At the optB86b-vdW level, mercury at the aluminum position (next to 5 Al, 2 Rh and 2 Ti) in Al8CuRhTi2 (P4/mmm, no. 123) (on 1 of 16 sublattice sites) (remark: doubtful: it includes the strain energy of another functional's geometry) shows a substitution energy of 0.57 eV.
According to DFT-LDA, platinum at the aluminum position in fluorite-type purple plague (on 1 of 16 sublattice sites) (remark: doubtful: it includes the strain energy of another functional's geometry) has a substitution energy of 0.92 eV.
At the GGA-PBEsol level, zinc at the gallium position (site 2 of 3) in ordered Ga0.875Al0.125As (Fmm2, no. 42) (on 1 of 14 sublattice sites) (remark: doubtful) shows a substitution energy of 0.60 eV.
According to GGA-PBEsol, potassium at the rubidium position in CuRbO2 (C2/c, no. 15) (on 1 of 8 sublattice sites) has a substitution energy of -0.02 eV.
According to HSE06 hybrid DFT, O substituting for C (next to 1 Hf and 5 Ti) in Hf2Ti3C4 (C2/m) (1 in 12) has a substitution energy of -3.53 eV.
At the PET-OMat-S (machine-learned potential) level, zinc at the palladium position in Ni4PdV (F-43m, no. 216) (on 1 of 4 sublattice sites) shows a substitution energy of -0.09 eV.
At the PET-OMAD-S (machine-learned potential) level, germanium at the carbon position in GaTa2C MAX phase (P63/mmc, no. 194) (on 1 of 8 sublattice sites) shows a substitution energy of 4.35 eV.
At the HSE06 hybrid DFT level, platinum at the rhodium position in RhY2Si2 (C2/m, no. 12) (on 1 of 6 sublattice sites) shows a substitution energy of -0.27 eV.
According to PET-MAD-S 1.6 (machine-learned potential), yttrium at the lanthanum position (next to 2 As, 1 Sb and 3 Te) in La6Sb2AsTe3 (P-1, no. 2) (on 1 of 18 sublattice sites) has a substitution energy of 0.57 eV.
At the HSE06 hybrid DFT level, tellurium at the selenium position (5-fold site) in Y2CaSe4 (P2/m, no. 10) (on 1 of 16 sublattice sites) (remark: doubtful: it includes the strain energy of another functional's geometry) shows a substitution energy of 0.90 eV.
According to SCAN, As substituting for Ge in Ni2Ge (P63/mmc) (1 in 12) (remark: doubtful: it includes the strain energy of another functional's geometry) has a substitution energy of 0.30 eV.
According to GGA-PBEsol, gallium at the tin position in Sn2Sr (P-3m1, no. 164) (on 1 of 18 sublattice sites) has a substitution energy of -0.05 eV.
According to rSCAN, bismuth at the germanium position (site 2 of 3) in W2Nb2Ge3Si5 (Pmm2, no. 25) (on 1 of 6 sublattice sites) (remark: doubtful: it includes the strain energy of another functional's geometry) has a substitution energy of 2.47 eV.
At the HSE06 hybrid DFT level, potassium at the barium position in AuMgBa (P-6m2, no. 187) (on 1 of 8 sublattice sites) (remark: doubtful: it includes the strain energy of another functional's geometry) shows a substitution energy of 0.82 eV.
According to r2SCAN meta-GGA, gold at the magnesium position (site 2 of 2) in WZnMg2O6 (R3, no. 146) (on 1 of 8 sublattice sites) has a substitution energy of 8.05 eV.
At the r2SCAN meta-GGA level, Zn substituting for Pd in RhPd2Cu9 (P4/mmm) (1 in 8) shows a substitution energy of -0.13 eV.
At the GGA-PBEsol level, iron at the manganese position in MnCu3LiSe4 (P-43m, no. 215) (on 1 of 4 sublattice sites) shows a substitution energy of 0.33 eV.
According to SevenNet-l3i5 (machine-learned potential), rhenium at the molybdenum position (next to 2 Mo and 6 V) in Mo4V3 (R-3, no. 148) (on 1 of 16 sublattice sites) has a substitution energy of -0.45 eV.
According to mBEEF, aluminum at the indium position (site 1 of 3) in In2Pt3 (P63/mmc, no. 194) (on 1 of 16 sublattice sites) (remark: doubtful: it includes the strain energy of another functional's geometry) has a substitution energy of -1.01 eV.
At the r2SCAN meta-GGA level, phosphorus at the germanium position (site 1 of 6) in ordered Ge0.75Si0.25 (R3m, no. 160) (on 1 of 24 sublattice sites) shows a substitution energy of 0.62 eV.
At the PET-OMat-S (machine-learned potential) level, hafnium at the yttrium position (site 2 of 2) in ZnY2O4 (C2/m, no. 12) (on 1 of 8 sublattice sites) shows a substitution energy of 0.62 eV.
At the SOGGA level, tantalum at the niobium position (next to 12 Al) in Al10Nb3Ti3 (Cmmm, no. 65) (on 1 of 6 sublattice sites) (remark: doubtful: it includes the strain energy of another functional's geometry) shows a substitution energy of 0.44 eV.
According to rMS-RPBEl, niobium at the tin position in hexagonal SnTi3 (on 1 of 6 sublattice sites) (remark: doubtful: it includes the strain energy of another functional's geometry) has a substitution energy of 1.98 eV.
According to vdW-DF3-opt1, chlorine at the sulfur position (site 1 of 2) in PtSnS2Te2 (P3m1, no. 156) (on 1 of 8 sublattice sites) (remark: doubtful: it includes the strain energy of another functional's geometry) has a substitution energy of -0.58 eV.
At the GGA-PBEsol level, hafnium at the zirconium position (site 2 of 3) in TiZr3Sb2As2 (P3m1, no. 156) (on 1 of 12 sublattice sites) shows a substitution energy of 0.39 eV.
According to PET-MAD-S 1.6+D3(BJ) (machine-learned potential), iodine at the selenium position in Au3FrSe2 (P-3m1, no. 164) (on 1 of 12 sublattice sites) (remark: doubtful: it relaxed to a cell whose proportions differ from the given one's by over 8%) has a substitution energy of 0.60 eV.
At the HSE06 hybrid DFT level, Zn substituting for Al in TiCu3Al2 (P63/mmc) (1 in 12) (remark: doubtful: it includes the strain energy of another functional's geometry) shows a substitution energy of 0.59 eV.
At the GGA-PBEsol level, Zr substituting for Al in A15 Mo3Al (Pm-3n) (1 in 8) shows a substitution energy of 1.88 eV.
According to GAM, Cu substituting for Si in Lu2Si2O7 (C2/m) (1 in 6) (remark: doubtful: it includes the strain energy of another functional's geometry) has a substitution energy of 10.59 eV.
At the rev-vdW-DF2 level, gallium at the aluminum position in AlMo2Ti (F-43m, no. 216) (on 1 of 16 sublattice sites) (remark: doubtful: it includes the strain energy of another functional's geometry) shows a substitution energy of 0.09 eV.
At the HSE06 hybrid DFT level, fluorine at the sulfur position in Ti4C2SSe (P-6m2, no. 187) (on 1 of 4 sublattice sites) shows a substitution energy of -0.42 eV.
At the DFT-LDA level, indium at the tin position (next to 2 Ge and 2 Si) in SnGe4Si (P1, no. 1) (on 1 of 4 sublattice sites) (remark: doubtful: it includes the strain energy of another functional's geometry) shows a substitution energy of 0.39 eV.